Calculated properties

ZrTiAg, (100) film, about 9 Å thick, with Cu for the outermost Ag by HSE -> calculated band gap Eg 0.0 eV
BaGa₂Si₂ in Cmcm, #63, (100) face, 8.5 Å film by HSE -> calculated band gap Eg 0.0 eV
MgCd2Hg2S5 in I-4m2 by HISS+SOC -> calculated band gap Eg 2.1 eV
Be₈SeO₇ in P3m1, #156 by HSE -> calculated band gap Eg 5.8 eV
cubic titanium trialuminide, (111) face, 6.8 Å film by MS-PBEl -> calculated band gap Eg 0.0 eV; vs observed: bulk TiAl3 (phase not stated): band gap 0 eV (metallic, no gap)
Ag₆ZnGa₅ in C2/m, #12, (010) face, 8.7 Å film by HSE -> calculated band gap Eg 0.0 eV
In₃AsS₃ in Cm, #8, (010) face, 10.1 Å film by HSE -> calculated band gap Eg 2.0 eV
Rh2AgZn3 in Cmmm, (010) surface, 6.3 Å film by PBEsol+DMFT -> calculated band gap Eg 0.0 eV